First-principles data

Q: What does optB86b-vdW give for a (100) film of MgPt2In (about 8 Å thick ({110} on the underlying tetragonal axes))?
A: The vacuum work function is 4.35 eV.

Task: estimate the GGA-PBEsol result for a slab cut parallel to the (100) plane of V3Ga2 (thickness t ≈ 10 Å).
Answer: vacuum work function 4.44 eV

Q: What does r2SCAN-L give for the MgScAu2(110) surface (Fm-3m) (film thickness 14.0 Å)?
A: The vacuum work function is 3.75 eV.

Task: estimate the SCAN+rVV10 result for the La3ZnIn2(10-10) surface (P-3m1) (film thickness 14.1 Å).
Answer: vacuum work function 3.16 eV